Calculated properties

- tungsten interstitial in amorphous Si2N2O, q = +1, midgap Fermi level, mean over the most stable site in each supercell: r2SCAN meta-GGA (remark: not checked against measurements; a learned potential made the glass; the guest binds to a flaw of the glass in some cells) E_sol vs. bulk W 3.88 eV, E_sol (ref. free W atom) -4.05 eV
- the gas-phase ligand exchange MoO2I2 + SiCl4 → MoO2ClI + SiCl3I: PW6B95-D3(BJ)//ωB97X-D3(BJ) (remark: not checked against measurements) ΔHr(T = 298 K) 21.7 kJ mol⁻¹
- HF2⁻-induced splitting of SiH2(GeH3)-GeH3 (SiGe model cluster) at its Si–Ge bond under aqueous conditions, 2 additional explicit water molecules, 1 M etchant, associative mechanism: ωB97M-V/C-PCM//B3LYP-D4 (remark: this method missed its lab check; no saddle was found, so a constrained structure stands in for it) ΔG‡(TS2) with respect to the separated reactants for Si–Ge bond scission at 25 °C 70.8 kJ mol⁻¹
- cobalt interstitial in amorphous Zr2Al2O7, in charge state +2, mean value across supercells: r2SCAN meta-GGA (remark: not checked against measurements; a learned potential made the glass) Em for migration 10 Å away from the lowest-energy site 2.58 eV
- the aqueous cleavage of the Ge-O bond of Ge(OH)3-OSiH3 (a cluster model of SiGe's oxide) by H3PO4, 2 further explicit waters, etchant at 1 mol/L, a second alternative to the lowest path found, associative path: ωB97M-V/C-PCM//B3LYP-D4 (remark: this method missed its lab check) maximum Gibbs energy rise from the reactants or any minimum to a later transition state at 25 °C 57.7 kJ mol⁻¹
- ordered Hf0.5Zr0.5O2 (space group No. 7), oxygen divacancy (V_O–V_O), O site with Hf×2, Zr×2 at ⟨d⟩ = 2.19 Å plus O site with Hf×2, Zr×2 at ⟨d⟩ = 2.19 Å, spin moment 0 μB at q = 0, 1 μB at q = -1, metastable configuration for q = 0: DD-r2SCAN (remark: one charge is never the lowest (negative U); such values missed their lab check) vertical luminescence energy for conduction-band electron capture, initial defect charge 0 0.30 eV, vertical electron photoionization energy of the defect in charge state -1 1.75 eV
- adsorbate-free Mo(110), N atom (in C8H24N4Ta; bonded to 2 C and Ta, and to Mo of the surface; N-C 1.45 to 1.47 Å, N-Ta 2.35 Å, N-surface Mo 2.19 Å) of reacted Ta(NMe2)5 (split into C8H24N4Ta (on Mo) and C2H6N (on Mo)), 0.89 nm⁻² coverage: PBEsol ΔSCF on r2SCAN+rVV10 geometries (remark: not checked against measurements; other products may be lower) core-level N 1s binding-energy shift (relative to N bonded to 2 C and Ta in gaseous Ta(NMe2)5, a mean over 5 such atoms, after adding the adsorbate-free surface's work function) 0.47 eV
- O-vacancy defect near the interface between Al2O3 and Ge(001), depth 6.0 Å in a-Al2O3 from interface 1, top Ge(001) face/Al2O3, site bound to 3 Al: HISS (remark: one site in one model; one charge is only metastable; includes a wider rearrangement of the stack; the same calculation in HSE06 missed its lab check) Fermi energy relative to the Ge VBM at which charge states +1 and 0 are equally stable 1.62 eV
- 5-atom Mo cluster on β-Si3N4(10-10) with 4.5 NH2 and 4.5 NH per nm², minimum-energy surface-parallel geometry: r2SCAN+rVV10 (remark: the flat form isn't level) μ_spin(cluster), Hirshfeld 0.1 μB
- bare Ru(0001), O atom (bonded to C and Hf, and to Ru of the surface) of intact adsorbed Hf(MeCp)2Me(OMe), coverage 0.63 per nm²: r2SCAN+rVV10 (remark: partly dissociated, with a bond stretched by over 18%; at best metastable, as a reacted form is lower) interatomic distance between bonded O and C atoms 1.41 Å, interatomic distance between bonded O and Hf atoms 1.97 Å, interatomic distance of the O-Ru bond (adsorbate to substrate) 2.17 Å, z coordinate relative to the highest non-hydrogen atom of the slab without adsorbate 2.2 Å
- adsorbate-free (111) surface of CoSi2 with Si/Co/Si as its top three atomic layers, Cl atom (bonded to Ga) of intact adsorbed GaCl3, 0.91 nm⁻² coverage: r2SCAN ΔSCF on r2SCAN+rVV10 geometries (remark: its lab check passed, but had no case like this; partly dissociated, with a bond stretched by over 18%; at best metastable, as a reacted form is lower) EB(Cl 2p3/2) (EF = 0, calibrated to one experimental line) 198.45 eV
- polar orthorhombic (Pca21) Hf0.5Zr0.5O2 with Sr on 3.12% of the cation sites and compensating vacancies on 1.56% of the O sites, (001) film at 0% biaxial strain, one quasi-random Zr16Hf15SrO63 cell, lowest unconstrained path found for polarization reversal in 32 formula units: r2SCAN+rVV10 (remark: not checked against measurements) ferroelectric switching barrier 35.9 meV per formula unit
- baddeleyite-type HfO2, aluminum–lanthanum defect pair (Al_Hf–La_Hf), charge -1, spin 1/2, about C1 symmetry, nucleus: Hf with 7 O at 2.02 to 2.30 Å, 3.59 Å from the atom with the most spin: r2SCAN on HSE06 geometries (remark: this charge is never the stable one) ∫(ρ↑ − ρ↓) dV over the atom's Voronoi cell -0.002 electrons
- capacitor at V = 0 (film: wurtzite AlN (0001), both electrodes: TiN (111) with Ti termination), 8 cation planes thick, rock-salt TiN strained to fit the film, abrupt single-domain model, with 1/3 N removed for each outermost cation at its top interface, polarized away from the top interface, planes counted from the interface that the polarization points away from: r2SCAN+rVV10 (remark: not checked against measurements) cation–anion polar displacement along the film normal in cation plane 8 0.64 Å
- α-In2Se3-type AlInTe3 monolayer ordered Te-Al-Te-In-Te upward, polar phase with the 4-coordinated metal on the bottom, coherent switching, fixed cell: r2SCAN+rVV10 (remark: not checked against measurements) ferroelectric switching barrier from the polar form 165.98 meV per 5-atom cell, polarization switching barrier from the reversed state back to the polar state 95.02 meV per 5-atom cell
- clean (111) surface of Cu2O, Cl atom (in Cl3Si; bonded to Si; one of 2 alike) of reacted SiCl4 (split into Cl3Si (on Cu and O) and Cl (on Cu)), 0.81 nm⁻² coverage: r2SCAN ΔSCF on r2SCAN+rVV10 geometries (remark: not checked against measurements; another termination may be more stable; the surface is metastable, as it has a lower form; includes a rearrangement of the slab; other products may be lower) initial-state component of the Cl 2p3/2 binding energy shift with respect to Cl bound to Si in gaseous SiCl4 0.41 eV
- 2H-WS2:C (P63/mmc, [C] = 7.7×10²⁰ cm⁻³, 2.08% of S sites), neutral dopants periodically arranged in the layered bulk, cell fixed to the undoped r2SCAN+rVV10 one, spin-orbit interaction omitted: LAK on r2SCAN+rVV10 geometries (remark: not checked against measurements; the valence band edge is ill-defined) calculated ⟨E⟩ − Ev of the impurity band in the bandgap 0.40 eV, calculated lower edge of the impurity band (IB) in the bandgap relative to EV 0.35 eV, calculated energy above the VBM of the top of the impurity band in the bandgap 0.49 eV, electron occupancy of the impurity band in the bandgap 0.0 %, weight of the in-gap impurity states on the C site 20 %, degree of localisation of the in-gap impurity band on the atoms neighbouring C 11 %
- dissociation of [Cr(NH2OH)(H2O)5]³⁺ into [Cr(NH2OH)(OH)(H2O)4]²⁺ and H⁺ in water, ligand, in any protonation state: hydroxylamine: r2SCAN-D4/SMD//B3LYP-D4 with no outer waters and a literature proton hydration energy (remark: the same calculation in ωB97M-V/SMD missed its lab check; the method's mean absolute error on like measurements is 4.0 log units) acidity constant pK_a at 25 °C -4.2
- InSb (F-43m) with Cd replacing 1.56% of the In atoms (2.3×10²⁰ cm⁻³), ordered neutral dopants, r2SCAN+rVV10 lattice parameters of the pristine host, spin-orbit coupling neglected: r2SCAN meta-GGA (remark: the same calculation in HSE06 missed its lab check) absorption-edge blueshift of the pristine host in the rigid-band approximation (RBA) at equivalent hole doping 0.257 eV, plasma effective mass of holes (undoped host, rigid bands, same carrier density) 0.364 m_e, unscreened plasma frequency ħω_p (rigid-band model of the undoped host, same hole density) 0.924 eV
- monoclinic ZrO2 (space group No. 14), germanium–lanthanum defect pair (Ge_Zr–La_Zr), charge 0, spin 1/2, about C1 symmetry, nucleus: O with 3 Zr at 2.05 to 2.17 Å, 2.7 Å from the atom with the most spin: r2SCAN on HSE06 geometries (remark: a lower, rearranged state exists; in a test radical the isotropic part was over 25% off the all-electron value) ¹⁷O A_iso -4.23 MHz, anisotropic part b of the ¹⁷O hyperfine interaction (A∥ = a_iso + 2b) -4.01 MHz
- Al3Sc (space group Pm-3m), L12 structure, in biaxial tension in (100), equal strains in the plane, free along its normal: r2SCAN meta-GGA strain energy Es at biaxial strain ε = 0.8% 1.5 meV per atom, strain energy Es at biaxial strain ε = 2% 9.2 meV per atom, strain energy Es at biaxial strain ε = 4% 34.5 meV per atom, strain energy Es at biaxial strain ε = 6% 72.6 meV per atom, strain energy Es at biaxial strain ε = 8% 120.1 meV per atom
- amorphous gallium-zinc oxide (2:1 Ga:Zn), O atom (bonded to 2 Ga and 1 Zn; 2.71 Å from the defect) at an O vacancy holding one H (charge -1; as H on metal; the missing O was bonded to 3 Ga; nearest metals Ga at 1.5 Å, Ga at 2.0 Å, Zn at 2.7 Å, Ga at 2.8 Å and Zn at 3.4 Å): LAK on r2SCAN geometries (remark: such values missed their lab check; a learned potential made the glass; metals trap two of the electrons) NQCC C_Q for ¹⁷O -4.75 MHz
- gas-phase ligand exchange between Ta(N(CH3)2)5 and Si2H6 yielding Ta(N(CH3)2)4(SiH3) and SiH3N(CH3)2: ωB97X-D3(BJ) entropy of reaction at 298 K and 1 bar 32.9 J/(mol K), ZPE correction to ΔH_rxn 2.6 kJ mol⁻¹
- amorphous gallium-zinc oxide (1:1 Ga:Zn), O atom (bonded to 3 Ga; 2.64 Å from the defect) at an O vacancy holding one H (charge +1; as H on metal; the missing O was bonded to 2 Ga and 1 Zn; nearest metals Ga at 1.8 Å, Zn at 2.0 Å, Ga at 2.8 Å, Ga at 3.5 Å and Ga at 3.6 Å): HSE06 on r2SCAN geometries (remark: such values missed their lab check; a learned potential made the glass) NQCC C_Q for ¹⁷O 4.27 MHz
- polar o-HfO2 with 6.25% of the cations replaced by In and 1.56% of the O sites left vacant as compensation, (001) film, -2% biaxial strain, Hf30In2O63 SQS cell, homogeneous polarization switching with polar and spacer layers interchanged: r2SCAN meta-GGA (remark: not checked against measurements) ferroelectric switching barrier 70.5 meV per formula unit, end-point energy difference of the switching path (final minus initial) at fixed dopant arrangement 12.6 meV per formula unit, half the switched polarization along c 54.3 μC/cm²
- Ga_As near the interface of Al2O3 on GaAs(001) with As termination, 1.5 Å into the GaAs from interface 2, the lower As-terminated (001) face of GaAs against Al2O3, at a site bonded to 1 Al + 1 As + 2 Ga: HSE06 hybrid DFT (remark: one site in one model; a metastable level; includes a wider rearrangement of the stack; not converged with the cell's size; this method missed its lab check) energy of the +2/+1 transition level relative to the valence-band edge of GaAs 0.35 eV, E_CBM(GaAs) − ε(+2/+1) 0.89 eV, E(+2/+1) − EV, with EV of amorphous Al2O3 4.00 eV, EC − Et (+2/+1, a-Al2O3) 1.43 eV, energy of the +1/0 transition level relative to the valence-band edge of GaAs 0.34 eV, E_CBM(GaAs) − ε(+1/0) 0.91 eV
- amorphous InGaZnO_x (In/Ga/Zn molar ratio 1/4/1), metal atom (of those within 4 Å) whose 1s level changes most at interstitial H (charge +1): LAK on r2SCAN geometries (remark: such values missed their lab check; a learned potential made the glass; some sites include a lasting rearrangement of the glass) ⁶⁷Zn QCC magnitude (C_Q), avg. of 5 sites where the metal is Zn 25.1 MHz, ⁶⁷Zn C_Q magnitude (min of 5 Zn sites) 10.3 MHz, maximum absolute nuclear quadrupole coupling constant C_Q of zinc-67 among 5 sites where that atom is zinc 44.4 MHz, variability (1 SD) in the magnitude of the ⁶⁷Zn QCC (C_Q) across 5 Zn-occupied sites 14.4 MHz, site-averaged magnitude of the ⁷¹Ga NMR quadrupolar coupling C_Q (24 such Ga sites) 19.4 MHz, smallest absolute ⁷¹Ga NQCC (C_Q) across 24 sites where that atom is Ga 10.4 MHz
- a-SiO2 surface model carrying 1.4 free OH per square nanometre, one impact of a neutral 5 eV F atom, 0 K slab, normal-incidence trajectory whose line lies 0.34 Å from O 0.6 Å under the top and 1.46 Å from Si 1.2 Å under the top: r2SCAN molecular dynamics (remark: the total energy wasn't well conserved; one trajectory, not a mean; a learned potential made the glass) final kinetic energy of the remaining atoms after 236 fs 2.98 eV, potential energy change at the end of the simulation (236 fs) 0.31 eV, energy transferred to the surrounding solid, modelled by damping, over the full 236 fs trajectory 1.61 eV
- Si(OH)3-NHSiH3 + H2O reaction in aqueous solution (Si–N cleavage, silicon nitride cluster model), A-type (associative) path, +1 explicit H2O, neat water: ωB97M-V/SMD//B3LYP-D4 (remark: this method missed its lab check; ωB97M-V's Si-N barriers are far below those from measured etch rates) gas-phase ΔEel part of the activation Gibbs energy at 25 °C 53.2 kJ mol⁻¹, continuum solvation correction ΔΔG_solv to the free-energy barrier at 25 °C -5.2 kJ mol⁻¹, ΔZPE‡ at 25 °C 6.2 kJ mol⁻¹, thermal enthalpy term ΔH‡_therm of the Gibbs energy of activation at 25 °C -7.7 kJ mol⁻¹, entropic barrier −TΔS‡ at 25 °C 52.2 kJ mol⁻¹
- amorphous In-Ga-Zn oxide (In:Ga:Zn = 3:2:1), In atom (bonded to 5 O; 3.73 Å from the defect) at an O vacancy (charge +2; the missing O was bonded to 2 In, 1 Ga and 1 Zn; nearest metals In at 2.4 Å, In at 2.5 Å, Ga at 2.6 Å, Zn at 2.9 Å and Zn at 3.0 Å): LAK on r2SCAN geometries (remark: such values missed their lab check, which had only other elements; a learned potential made the glass) ¹¹⁵In quadrupolar coupling constant C_Q 206 MHz
- aqueous conversion of [CeF3(OH)(H2O)2]⁻ (roughly octahedral, doublet) to [CeF3(OH)]⁻ (tetrahedral, doublet), balanced with H2O(l): r2SCAN-D4/SMD//B3LYP-D4 with no outer waters (remark: not checked against measurements; Ce's f orbital was held fixed, which can move it by several kJ/mol) change in standard Gibbs free energy at 25 °C -0.4 kJ mol⁻¹
- solid Ru(C8H10)(acac)2 (C8H10 has SMILES C1=CC2C=CC1CC2), crystalline molecular solid of P21 symmetry, 8 formula units per primitive unit cell: rev-vdW-DF2 crystal density 1.597 g cm⁻³, lattice parameter (unique axis) 22.596 Å